First-principles data

compound & space group & theory & result \\
\hline
C$_{4}$H$_{6}$ClCuN$_{10}$ & P2/c & r2SCAN+rVV10 & mean Bader basin volume V$_{Bader}$ of Cu 12.8 Å^3; mean Bader basin volume V$_{Bader}$ of C 7.6 Å^3; mean Bader basin volume V$_{Bader}$ of N 12.7 Å^3; mean Bader basin volume V$_{Bader}$ of H 6.4 Å^3; mean Bader basin volume V$_{Bader}$ of Cl 32.5 Å^3 \\
KLaMgS3 & Pnma & r2SCAN+rVV10 & mean Bader basin volume V$_{Bader}$ of K 21.0 Å^3; mean Bader basin volume V$_{Bader}$ of La 21.3 Å^3; mean Bader basin volume V$_{Bader}$ of Mg 6.0 Å^3; mean Bader basin volume V$_{Bader}$ of S 34.0 Å^3 \\
Hg$_{2}$GePo$_{4}$ & I$\bar{4}$ & r2SCAN+rVV10 & mean Bader basin volume V$_{Bader}$ of Hg 31.4 Å^3; mean Bader basin volume V$_{Bader}$ of Ge 23.8 Å^3; mean Bader basin volume V$_{Bader}$ of Po 39.9 Å^3 \\
BiScS$_{3}$ & R3c & r2SCAN & mean Bader basin volume V$_{Bader}$ of Bi 22.9 Å^3; mean Bader basin volume V$_{Bader}$ of Sc 10.3 Å^3; mean Bader basin volume V$_{Bader}$ of S 29.0 Å^3 \\
KNb$_{4}$O$_{5}$F & P4/mmm & r2SCAN & mean Bader basin volume V$_{Bader}$ of K 18.0 Å^3; mean Bader basin volume V$_{Bader}$ of Nb 12.5 Å^3; mean Bader basin volume V$_{Bader}$ of O 12.7 Å^3; mean Bader basin volume V$_{Bader}$ of F 13.6 Å^3 \\
NbMoPt6 & Pmm2 & r2SCAN & mean Bader basin volume V$_{Bader}$ of Nb 11.6 Å^3; mean Bader basin volume V$_{Bader}$ of Mo 12.3 Å^3; mean Bader basin volume V$_{Bader}$ of Pt 16.6 Å^3 \\
Hf$_{6}$MnP$_{2}$ & P$\bar{6}$2m & r2SCAN & mean Bader basin volume V$_{Bader}$ of Hf 16.4 Å^3; mean Bader basin volume V$_{Bader}$ of Mn 19.7 Å^3; mean Bader basin volume V$_{Bader}$ of P 22.7 Å^3 \\
SrNb$_{8}$O$_{14}$ & Pbam & r2SCAN & mean Bader basin volume V$_{Bader}$ of Sr 16.9 Å^3; mean Bader basin volume V$_{Bader}$ of Nb 11.1 Å^3; mean Bader basin volume V$_{Bader}$ of O 12.7 Å^3 \\
Sr$_{6}$PtAu$_{2}$ & P2$_{1}$/c & r2SCAN & mean Bader basin volume V$_{Bader}$ of Sr 29.7 Å^3; mean Bader basin volume V$_{Bader}$ of Pt 47.5 Å^3; mean Bader basin volume V$_{Bader}$ of Au 57.3 Å^3 \\
C$_{14}$H$_{10}$CuO$_{4}$ & P2$_{1}$/c & r2SCAN+rVV10 & mean Bader basin volume V$_{Bader}$ of Cu 11.7 Å^3; mean Bader basin volume V$_{Bader}$ of H 6.9 Å^3; mean Bader basin volume V$_{Bader}$ of C 10.0 Å^3; mean Bader basin volume V$_{Bader}$ of O 14.9 Å^3 \\
Ni$_{8}$Pd & I4/mmm & r2SCAN & mean Bader basin volume V$_{Bader}$ of Ni 10.6 Å^3; mean Bader basin volume V$_{Bader}$ of Pd 14.5 Å^3 \\
BiPCl & C2/m & r2SCAN+rVV10 & mean Bader basin volume V$_{Bader}$ of Bi 25.0 Å^3; mean Bader basin volume V$_{Bader}$ of P 23.4 Å^3; mean Bader basin volume V$_{Bader}$ of Cl 30.5 Å^3 \\
L21 ScCo$_{2}$Ga & - & r2SCAN & mean Bader basin volume V$_{Bader}$ of Sc 9.6 Å^3; mean Bader basin volume V$_{Bader}$ of Co 14.6 Å^3; mean Bader basin volume V$_{Bader}$ of Ga 14.4 Å^3 \\
RbLiPbO$_{2}$ & C2/m & r2SCAN+rVV10 & mean Bader basin volume V$_{Bader}$ of Rb 25.8 Å^3; mean Bader basin volume V$_{Bader}$ of Li 2.8 Å^3; mean Bader basin volume V$_{Bader}$ of Pb 31.8 Å^3; mean Bader basin volume V$_{Bader}$ of O 17.5 Å^3 \\
Gd$_{3}$AgSiS$_{7}$ & P6$_{3}$ & r2SCAN & mean Bader basin volume V$_{Bader}$ of Ag 17.1 Å^3; mean Bader basin volume V$_{Bader}$ of Gd 16.8 Å^3; mean Bader basin volume V$_{Bader}$ of Si 5.4 Å^3; mean Bader basin volume V$_{Bader}$ of S 25.7 Å^3 \\
SrAg$_{5}$Ga$_{2}$ & Immm & r2SCAN & mean Bader basin volume V$_{Bader}$ of Sr 19.9 Å^3; mean Bader basin volume V$_{Bader}$ of Ag 21.4 Å^3; mean Bader basin volume V$_{Bader}$ of Ga 18.2 Å^3 \\
C30H32N2 & P-1 & r2SCAN+rVV10 & mean Bader basin volume V$_{Bader}$ of C 10.5 Å^3; mean Bader basin volume V$_{Bader}$ of H 6.9 Å^3; mean Bader basin volume V$_{Bader}$ of N 11.3 Å^3 \\
RbNa$_{2}$InBr$_{4}$ & P2/m & r2SCAN+rVV10 & mean Bader basin volume V$_{Bader}$ of Rb 27.6 Å^3; mean Bader basin volume V$_{Bader}$ of Na 9.9 Å^3; mean Bader basin volume V$_{Bader}$ of In 32.1 Å^3; mean Bader basin volume V$_{Bader}$ of Br 42.5 Å^3 \\
tetragonal K$_2$RbTaTe$_4$ & No. 121 & r2SCAN+rVV10 & mean Bader basin volume V$_{Bader}$ of Rb 29.9 Å^3; mean Bader basin volume V$_{Bader}$ of K 23.8 Å^3; mean Bader basin volume V$_{Bader}$ of Ta 18.8 Å^3; mean Bader basin volume V$_{Bader}$ of Te 54.1 Å^3 \\
Rb3Y2TiTe6 & C2/m & r2SCAN+rVV10 & mean Bader basin volume V$_{Bader}$ of Rb 29.4 Å^3; mean Bader basin volume V$_{Bader}$ of Y 16.6 Å^3; mean Bader basin volume V$_{Bader}$ of Ti 12.8 Å^3; mean Bader basin volume V$_{Bader}$ of Te 48.0 Å^3 \\
Lu$_{3}$Ge$_{4}$ & Cmcm & r2SCAN & mean Bader basin volume V$_{Bader}$ of Lu 15.6 Å^3; mean Bader basin volume V$_{Bader}$ of Ge 24.4 Å^3 \\
LaCu$_{3}$Ga$_{2}$ & Cmmm & r2SCAN & mean Bader basin volume V$_{Bader}$ of La 21.2 Å^3; mean Bader basin volume V$_{Bader}$ of Cu 14.6 Å^3; mean Bader basin volume V$_{Bader}$ of Ga 17.3 Å^3 \\
Cu$_{2}$Au$_{4}$Zn & I4/mmm & r2SCAN & mean Bader basin volume V$_{Bader}$ of Cu 10.9 Å^3; mean Bader basin volume V$_{Bader}$ of Au 20.3 Å^3; mean Bader basin volume V$_{Bader}$ of Zn 11.2 Å^3 \\
Na2BeH4 & Pnma & r2SCAN & mean Bader basin volume V$_{Bader}$ of Na 9.3 Å^3; mean Bader basin volume V$_{Bader}$ of Be 2.1 Å^3; mean Bader basin volume V$_{Bader}$ of H 13.0 Å^3 \\
Ca$_{2}$Ni$_{16}$In & R3m & r2SCAN & mean Bader basin volume V$_{Bader}$ of Ca 12.1 Å^3; mean Bader basin volume V$_{Bader}$ of Ni 12.7 Å^3; mean Bader basin volume V$_{Bader}$ of In 14.7 Å^3 \\
Sr$_{2}$Pd$_{6}$InSb & C2/m & r2SCAN & mean Bader basin volume V$_{Bader}$ of Sr 20.2 Å^3; mean Bader basin volume V$_{Bader}$ of Pd 23.4 Å^3; mean Bader basin volume V$_{Bader}$ of In 21.7 Å^3; mean Bader basin volume V$_{Bader}$ of Sb 24.7 Å^3 \\
YNi$_{4}$ZnAl$_{2}$ & R$\bar{3}$m & r2SCAN & mean Bader basin volume V$_{Bader}$ of Y 15.5 Å^3; mean Bader basin volume V$_{Bader}$ of Ni 17.9 Å^3; mean Bader basin volume V$_{Bader}$ of Zn 11.0 Å^3; mean Bader basin volume V$_{Bader}$ of Al 7.7 Å^3 \\
Ti$_{4}$VGa$_{5}$ & P4/mmm & r2SCAN & mean Bader basin volume V$_{Bader}$ of Ti 11.9 Å^3; mean Bader basin volume V$_{Bader}$ of V 12.3 Å^3; mean Bader basin volume V$_{Bader}$ of Ga 18.5 Å^3 \\
AgIn$_{5}$Te$_{4}$Se$_{4}$ & P$\bar{4}$2m & r2SCAN+rVV10 & mean Bader basin volume V$_{Bader}$ of Ag 25.0 Å^3; mean Bader basin volume V$_{Bader}$ of In 22.7 Å^3; mean Bader basin volume V$_{Bader}$ of Te 41.1 Å^3; mean Bader basin volume V$_{Bader}$ of Se 35.0 Å^3 \\
Tl$_{2}$MgCl$_{3}$F & Immm & r2SCAN+rVV10 & mean Bader basin volume V$_{Bader}$ of Tl 29.3 Å^3; mean Bader basin volume V$_{Bader}$ of Mg 5.2 Å^3; mean Bader basin volume V$_{Bader}$ of Cl 28.5 Å^3; mean Bader basin volume V$_{Bader}$ of F 15.5 Å^3 \\
CaRh$_{2}$Al$_{9}$ & I4$_{1}$/amd & r2SCAN & mean Bader basin volume V$_{Bader}$ of Ca 14.4 Å^3; mean Bader basin volume V$_{Bader}$ of Rh 34.1 Å^3; mean Bader basin volume V$_{Bader}$ of Al 12.9 Å^3 \\
Li$_{2}$ZrSe$_{2}$S & Immm & r2SCAN & mean Bader basin volume V$_{Bader}$ of Li 3.7 Å^3; mean Bader basin volume V$_{Bader}$ of Zr 13.1 Å^3; mean Bader basin volume V$_{Bader}$ of Se 34.0 Å^3; mean Bader basin volume V$_{Bader}$ of S 29.8 Å^3 \\